Crystal, Symmetry, Functional, Remark, Result
Co2 Fe1 Ga4 Mn1, C2/m, r2SCAN meta-GGA, -, ρλ along the worst axis 37.9 ×10⁻¹⁶ Ω m²
Ag8 In1 Mg2, Imm2, r2SCAN meta-GGA, -, lightness in the CIE L*a*b* color space 93; a* coordinate in CIELAB color space -2; colour coordinate b* 13; C* value in CIELAB color space 13
Zr3Ni2Pt2As4, Pm, r2SCAN meta-GGA, -, N(E_F) with SOC 0.26 per eV per atom
C10H12O4, P2_1/c, r2SCAN+rVV10, -, splitting of the top two valence bands 0.00 eV
Y2Ag2US6, C2/m, r2SCAN meta-GGA, -, CBM effective mass 3.10 m_0
ScCo6Ge6, Imm2, r2SCAN meta-GGA, -, ρλ along the worst axis 67.6 ×10⁻¹⁶ Ω m²
Pb2VOF6, C2/c, r2SCAN+U, -, formation energy relative to the convex hull 0.0 meV per atom; mass per unit volume 6.72 g/cc; formation energy per atom including spin-orbit coupling -2.651 eV per atom
K5(AsO4)F2, Amm2, r2SCAN meta-GGA, -, formation energy relative to the convex hull 33 meV per atom; cohesive energy 3.88 eV per atom; mass per unit volume 2.74 g/cc
Na1 O5 Ta1 V1, C2/c, r2SCAN+U, -, CBM effective mass 1.70 m_0
normal spinel magnesium orthostannate, -, r2SCAN meta-GGA, -, O quadrupolar asymmetry parameter η_Q 0.00; O NQCC (absolute value) 5.94 MHz; max. NQR freq. (O) 1.78 MHz
Cr1 Se4 Ti1 V1, Cm, r2SCAN shifted to the HSE06 gap, -, "zero-frequency electronic refractive index 3.57; clamped-ion dielectric permittivity ε(∞) 12.7; n(589 nm) 3.59; birefringence in the long-wavelength limit 0.221; birefringence (λ = 589 nm) 1.948; E_onset (direct absorption, α = 1/μm) 1.38 eV"
B6 Ta3 Ti2, Cmmm, r2SCAN meta-GGA, -, ΔH_f -0.94 eV per atom
Zn2Ga4Al3, P3m1, r2SCAN meta-GGA, -, nearest-neighbour bond length d(Zn–Ga) 2.56 angstrom; nearest-neighbour bond length d(Zn–Al) 2.75 angstrom; nearest-neighbour bond length d(Ga–Al) 2.84 angstrom; distance between nearest gallium atoms 2.86 angstrom
Ni1 O8 P2 Te1, P-1, r2SCAN+U, -, energy separation to the next valence band of the same spin 0.06 eV
F3 O1 Pd2, Pm, r2SCAN meta-GGA, -, V_zz(O) -14.6 ×10²¹ V/m²; O quadrupolar asymmetry parameter η_Q 0.15; O NQCC (absolute value) 9.07 MHz; max. NQR freq. (O) 2.71 MHz
Sn5AsSe4, I4/m, r2SCAN+rVV10, "metallic, and in good metals electrons carry most of the heat", Pugh's ductility index (B/G) 2.16; longitudinal sound velocity 3.84 km s⁻¹; transverse sound velocity 2.05 km s⁻¹; v_m 2.29 km s⁻¹; θ_D 230 K; minimal lattice thermal conductivity (k_min) 0.50 W m⁻¹ K⁻¹
La2Ti2O7, C2/m, r2SCAN + spin-orbit coupling, -, valence-band spin splitting 0.00 meV; coefficient α of the SOC-induced valence-band spin splitting 0.00 eV Å; spin-splitting energy ΔE (CB) 0.00 meV; linear spin-splitting coefficient of the conduction band 0.00 eV Å
Bi2 Co1 Tm6, P-62m, r2SCAN+rVV10, -, C11 108 GPa; C12 55.1 GPa; C13 43.3 GPa; C33 101 GPa; C44 50.8 GPa
K3NaBr4, Cmmm, r2SCAN+rVV10, -, nearest-neighbour bond length d(Na–Br) 3.07 angstrom; nearest-neighbour bond length d(K–Br) 3.20 angstrom
Ba1 Ga4 Pt2 Sr1, Amm2, r2SCAN meta-GGA, "metallic, and in good metals electrons carry most of the heat", Pugh's ductility index (B/G) 2.43; longitudinal sound velocity 3.48 km s⁻¹; transverse sound velocity 1.80 km s⁻¹; v_m 2.01 km s⁻¹; θ_D 211 K; minimal lattice thermal conductivity (k_min) 0.49 W m⁻¹ K⁻¹
Al1 In1 Sr2, Amm2, r2SCAN meta-GGA, -, nearest-neighbour bond length d(In–Al) 2.90 angstrom; nearest-neighbour bond length d(Sr–Al) 3.45 angstrom; nearest-neighbour bond length d(Sr–In) 3.45 angstrom
As1 Ca1 Cl1 Mg1, R-3m, r2SCAN+rVV10, -, formation energy relative to the convex hull 20 meV per atom; cohesive energy 3.84 eV per atom; mass per unit volume 2.98 g/cc
Cs1 Mo2 Nd1 O8, P-3m1, r2SCAN meta-GGA, 4f levels left out, calculated smallest valence-to-conduction band separation at the same k-point 4.56 eV
Ag13 Ga5, Pm, r2SCAN meta-GGA, -, calculated E_g 0.00 eV
Po4 U1 Yb1, Imm2, r2SCAN+rVV10, -, ΔH_f -0.85 eV per atom
Cr1 Fe1 Ru2, P4/mmm, r2SCAN meta-GGA, -, local magnetic moment on Cr -2.62 μ_B; local magnetic moment on Fe 2.76 μ_B; local magnetic moment on Ru 0.42 μ_B
Ca10Pt7Si3, P63/mcm, r2SCAN meta-GGA, -, average Ca Bader charge 1.36 e; average Pt Bader charge -2.02 e; average Si Bader charge 0.21 e
Al1 Mg2 Pd1, P6_3/mmc, r2SCAN meta-GGA, "metallic, and in good metals electrons carry most of the heat", Pugh's ductility index (B/G) 1.76; longitudinal sound velocity 5.81 km s⁻¹; transverse sound velocity 3.30 km s⁻¹; v_m 3.67 km s⁻¹; θ_D 417 K; minimal lattice thermal conductivity (k_min) 1.0 W m⁻¹ K⁻¹
Cs2 F6 Ir1 K1, Fm-3m, r2SCAN meta-GGA, -, F 2p PDOS per atom integrated over occupied states 5.7; occupied F 2p band center relative to the valence band maximum -4.78 eV
BaCuCoF6, C2, r2SCAN+U shifted to the HSE06 gap, -, refractive index n for 589 nm light polarised at 34° to the c axis 1.48; index of refraction at 37° to the a-axis for a wavelength of 589 nm 1.51; refractive index along the b axis at 589 nm 1.52
As1 Ca2 Pd4 Sn3, P-4m2, r2SCAN meta-GGA, -, K_0 86 GPa
Ge1 Sb1 Se3 Tl1, P2_1/m, r2SCAN+rVV10, -, ΔH_f -0.30 eV per atom